Within DFT (r2SCAN), a film with its surfaces parallel to the (11-20) planes of C2 W1 Zr1 (around 9 Å in thickness, indices relative to the ordered structure's axes, outermost W exchanged for Ti) is found to have a net magnetization of 0.00 μ_B/atom.
Within PW91, the (001) surface of Co in Fm-3m (20.8 Å film) is found to have a net magnetization of 1.65 μ_B/atom.
A 2D slab of Ni2 P1 S6 Sb1 in P31m (1 layer thick) was studied in hybrid DFT (HSE06), where its net magnetization equals 0.20 μ_B/atom.
The (110) surface of B1 Co1 Ni1 in Fmmm (3.6 Å thick) was studied in DFT-PBE, where its net magnetization equals 0.44 μ_B/atom.
Within DFT-PBEsol, the (11-20) surface of Al1 O3 Ti1 in R3c (5.0 Å thick) is found to have a net magnetization of 0.20 μ_B/atom.
Al1 Cr3 S8 Zn2 in R-3m was studied in r2SCAN+rVV10, where its net magnetization equals 0.64 μ_B/atom.
Within DFT-PBE, the (001) surface of fcc Ni (3.5 Å thick) is found to have a net magnetization of 0.71 μ_B/atom.
Within PBE+U, CuAl2O4 in Fd-3m is found to have a net magnetization of 0.14 μ_B/atom.